Simulation summary

[r2SCAN] Ta5VPt2 [P-4m2]: E_form = -0.5 eV/atom
[PET-MAD-S 1.6+D3(BJ) (machine-learned potential)] Al3GaSe2S2 [Cm]: E_form = -0.8 eV/atom
[LDA] InAl4GaSe5S [Cm] (remark: doubtful: it includes the strain energy of another functional's geometry): E_form = -0.7 eV/atom
[OFR2] AgSnBi [I4mm] (remark: doubtful: it includes the strain energy of another functional's geometry): E_form = 0.1 eV/atom
[r2SCAN] SrRh2Bi2 [P21/m]: E_form = -0.5 eV/atom
[GAM] Sr2AgCuBiAs [Cm] (remark: doubtful: it includes the strain energy of another functional's geometry): E_form = -0.3 eV/atom
[PET-OMat-S (machine-learned potential)] IrCo3Ni2 [P3m1]: E_form = 0.0 eV/atom
[LDA] HfZrBiSb [P-3m1] (remark: doubtful: it includes the strain energy of another functional's geometry): E_form = -0.4 eV/atom
[PET-OMat-S (machine-learned potential)] SnGe2C2Si7 [Cm]: E_form = 0.3 eV/atom
[rVV10] Hf2SnS5Se [Cm], nanosheet, 1L: E_form = -1.1 eV/atom
[r2SCAN] Pd2PtZn2O8 [C2/m]: E_form = -0.9 eV/atom
[mBEEF] Zr6C5 [C2/m] (remark: doubtful: it includes the strain energy of another functional's geometry): E_form = -1.0 eV/atom
[r2SCAN+rVV10] Ga3AlSeTe5 [Cm]: E_form = -0.5 eV/atom
[LDA] Ba2LiAg3In2Ge2 [Pmm2] (remark: doubtful: it includes the strain energy of another functional's geometry): E_form = -0.3 eV/atom
[PBEsol] Li4Si2TeSe4S [Cm]: E_form = -0.8 eV/atom
[LDA] CdSn7O8 [Amm2] (remark: doubtful: it includes the strain energy of another functional's geometry): E_form = -1.5 eV/atom